Calculated properties

| Crystal | Functional | Remark | Result |
|---|---|---|---|
| Si/Si0.25Ge0.75 on Si0.6875Ge0.3125(001) | HSE06 with spin–orbit coupling | - | electron barrier from the first layer into the second 0.468 eV; hole barrier from the first layer into the second -0.627 eV; calculated first layer's gap 0.918 eV; calculated second layer's gap 0.759 eV |
| junction between Ga0.125Al0.875Sb and Ga0.25Al0.75Sb, strained to GaSb (001) | HSE06 with spin–orbit coupling | - | electron barrier from the first layer into the second 0.013 eV; hole barrier from the first layer into the second -0.057 eV; calculated first layer's gap 1.394 eV; calculated second layer's gap 1.350 eV |
| junction between La0.5Bi0.5Al0.75Sc0.25O3 and BaTiO3, strained to SrTiO3 (001) | a dielectric-dependent hybrid with spin–orbit coupling | this method failed a lab check: barrier for electrons | electron barrier from the first layer into the second -1.187 eV |
| junction between GaSb0.6875As0.3125 and GaSb0.375As0.625, strained to InP (110) | HSE06 with spin–orbit coupling | - | electron barrier from the first layer into the second -0.333 eV; hole barrier from the first layer into the second 0.229 eV; calculated first layer's gap 0.693 eV; calculated second layer's gap 0.589 eV |
| junction between Ga0.5Al0.5P and In0.125Al0.875P0.9375Sb0.0625, strained to AlAs0.125P0.875 (110) | HSE06 with spin–orbit coupling | - | electron barrier from the first layer into the second -0.283 eV; hole barrier from the first layer into the second -0.161 eV; calculated first layer's gap 2.207 eV; calculated second layer's gap 1.763 eV |
| junction between Ga0.1875In0.8125As and GaSb0.6875As0.3125, strained to In0.6875Ga0.3125As (001) | HSE06 with spin–orbit coupling | - | electron barrier from the first layer into the second 0.649 eV; hole barrier from the first layer into the second -0.443 eV; calculated first layer's gap 0.409 eV; calculated second layer's gap 0.615 eV |
| junction between β-Ga1.75In0.25O3 and β-Ga1.75Al0.25O3, strained to β-Ga1.75Al0.25O3 (−201) | a dielectric-dependent hybrid with spin–orbit coupling | - | electron barrier from the first layer into the second 0.245 eV; calculated first layer's gap 4.901 eV; calculated second layer's gap 5.306 eV |
| junction between Zn0.1875Mg0.8125S0.875Se0.125 and ZnTe0.375S0.625, strained to GaAs (001) | HSE06 with spin–orbit coupling | - | electron barrier from the first layer into the second -0.228 eV; hole barrier from the first layer into the second -1.700 eV; calculated first layer's gap 3.958 eV; calculated second layer's gap 2.030 eV |
| junction between LaY0.75Al0.25O3 and Bi0.5La0.5InO3, strained to Bi0.5La0.5InO3 (001) | a dielectric-dependent hybrid with spin–orbit coupling | this method failed a lab check: barrier for electrons | electron barrier from the first layer into the second -2.008 eV |
| junction between ZnSe and Cd0.625Zn0.375S, strained to ZnSe (001) | HSE06 with spin–orbit coupling | - | electron barrier from the first layer into the second -0.516 eV; hole barrier from the first layer into the second 0.622 eV; calculated first layer's gap 2.323 eV; calculated second layer's gap 2.429 eV |
| junction between Si0.6875Ge0.28125Sn0.03125 and Ge, strained to Ge (001) | HSE06 with spin–orbit coupling | - | electron barrier from the first layer into the second 0.467 eV; hole barrier from the first layer into the second -0.372 eV; calculated first layer's gap 0.620 eV; calculated second layer's gap 0.716 eV |
| junction between Ga0.3125Al0.6875P and AlP, strained to GaP (001) | HSE06 with spin–orbit coupling | - | electron barrier from the first layer into the second -0.183 eV; hole barrier from the first layer into the second 0.184 eV; calculated first layer's gap 2.203 eV; calculated second layer's gap 2.204 eV |
| junction between In0.375Ga0.625As0.125P0.875 and Al0.8125Ga0.1875As0.5625P0.4375, strained to GaAs (001) | HSE06 with spin–orbit coupling | - | electron barrier from the first layer into the second -0.146 eV; hole barrier from the first layer into the second 0.214 eV; calculated first layer's gap 1.828 eV; calculated second layer's gap 1.895 eV |
| AlAs0.25P0.75/In0.3125Al0.6875P on GaAs(001) | HSE06 with spin–orbit coupling | - | electron barrier from the first layer into the second 0.199 eV; hole barrier from the first layer into the second 0.018 eV; calculated first layer's gap 1.870 eV; calculated second layer's gap 2.087 eV |
| junction between AlSb0.9375As0.0625 and In0.6875Ga0.3125As0.5Sb0.5, strained to GaSb (001) | HSE06 with spin–orbit coupling | - | electron barrier from the first layer into the second -1.062 eV; hole barrier from the first layer into the second -0.234 eV; calculated first layer's gap 1.502 eV; calculated second layer's gap 0.205 eV |
| Al0.5Ga0.5N/Al0.3125Ga0.6875N on Al0.5Ga0.5N(0001) | HSE06 with spin–orbit coupling | - | electron barrier from the first layer into the second -0.227 eV; calculated first layer's gap 4.297 eV; calculated second layer's gap 3.907 eV |
| junction between In0.375Al0.625As0.6875Sb0.3125 and In0.5Al0.5As0.625Sb0.375, strained to GaSb (001) | HSE06 with spin–orbit coupling | - | electron barrier from the first layer into the second -0.105 eV; hole barrier from the first layer into the second -0.017 eV; calculated first layer's gap 1.077 eV; calculated second layer's gap 0.954 eV |
| In0.125Ga0.875As0.1875Sb0.8125/GaSb on GaSb(110) | HSE06 with spin–orbit coupling | - | electron barrier from the first layer into the second 0.324 eV; hole barrier from the first layer into the second -0.062 eV; calculated first layer's gap 0.331 eV; calculated second layer's gap 0.593 eV |
| junction between Ga0.875Al0.125As and GaSb0.0625As0.9375, strained to GaSb0.0625As0.9375 (001) | HSE06 with spin–orbit coupling | - | electron barrier from the first layer into the second -0.120 eV; hole barrier from the first layer into the second -0.147 eV; calculated first layer's gap 1.374 eV; calculated second layer's gap 1.107 eV |
| junction between MgTe and Mg0.875Cd0.125Te, strained to CdTe (001) | HSE06 with spin–orbit coupling | - | electron barrier from the first layer into the second -0.198 eV; hole barrier from the first layer into the second -0.097 eV; calculated first layer's gap 2.935 eV; calculated second layer's gap 2.640 eV |
| junction between β-Ga2O3 and β-AlGaO3, strained to β-Al0.5Ga1.5O3 (010) | a dielectric-dependent hybrid with spin–orbit coupling | - | electron barrier from the first layer into the second 1.102 eV; calculated first layer's gap 5.159 eV; calculated second layer's gap 6.261 eV |
| junction between Al0.9375In0.0625P and GaP, strained to GaP (001) | HSE06 with spin–orbit coupling | - | electron barrier from the first layer into the second 0.560 eV; hole barrier from the first layer into the second -0.491 eV; calculated first layer's gap 2.150 eV; calculated second layer's gap 2.218 eV |
| junction between Ga0.375In0.625Sb and InSb0.75As0.25, strained to InSb0.75As0.25 (110) | HSE06 with spin–orbit coupling | a layer has next to no gap | electron barrier from the first layer into the second -0.207 eV; hole barrier from the first layer into the second 0.121 eV; calculated first layer's gap 0.032 eV; calculated second layer's gap -0.054 eV |
| Cd0.6875Mg0.3125Se/CdS0.1875Se0.8125 on ZnTe(001) | HSE06 with spin–orbit coupling | - | electron barrier from the first layer into the second -0.334 eV; hole barrier from the first layer into the second -0.129 eV; calculated first layer's gap 1.937 eV; calculated second layer's gap 1.474 eV |
| junction between Al0.1875In0.8125P and Ga0.5In0.5As, strained to InP (001) | HSE06 with spin–orbit coupling | - | electron barrier from the first layer into the second -0.537 eV; hole barrier from the first layer into the second -0.487 eV; calculated first layer's gap 1.676 eV; calculated second layer's gap 0.652 eV |
| junction between AlSb0.75As0.25 and InSb0.1875As0.8125, strained to InAs (001) | HSE06 with spin–orbit coupling | - | electron barrier from the first layer into the second -1.166 eV; hole barrier from the first layer into the second -0.135 eV; calculated first layer's gap 1.412 eV; calculated second layer's gap 0.112 eV |
| junction between Ga0.5625Al0.4375Sb and GaSb, strained to InAs (001) | HSE06 with spin–orbit coupling | - | electron barrier from the first layer into the second -0.315 eV; hole barrier from the first layer into the second -0.189 eV; calculated first layer's gap 1.113 eV; calculated second layer's gap 0.610 eV |
| In0.4375Ga0.5625P/Al0.3125Ga0.6875As0.9375P0.0625 on GaAs(001) | HSE06 with spin–orbit coupling | - | electron barrier from the first layer into the second 0.095 eV; hole barrier from the first layer into the second -0.278 eV; calculated first layer's gap 1.955 eV; calculated second layer's gap 1.772 eV |
| junction between CdS0.5Se0.25Te0.25 and Mg0.0625Cd0.9375Se, strained to ZnTe (001) | HSE06 with spin–orbit coupling | - | electron barrier from the first layer into the second -0.084 eV; hole barrier from the first layer into the second 0.197 eV; calculated first layer's gap 1.385 eV; calculated second layer's gap 1.499 eV |
| junction between AlSb and MgTe0.5625S0.4375, strained to Al0.875Ga0.125Sb (110) | HSE06 with spin–orbit coupling | this method failed a lab check: barrier for electrons | electron barrier from the first layer into the second -0.251 eV |
| junction between YIn0.75Al0.25O3 and PbTiO3, strained to PbTiO3 (001) | a dielectric-dependent hybrid with spin–orbit coupling | this method failed a lab check: barrier for electrons | electron barrier from the first layer into the second -1.998 eV |
| junction between Pb0.5Sr0.5ZrO3 and BaSn0.5Zr0.5O3, strained to Pb0.5Sr0.5ZrO3 (001) | a dielectric-dependent hybrid with spin–orbit coupling | this method failed a lab check: barrier for electrons | electron barrier from the first layer into the second 1.045 eV |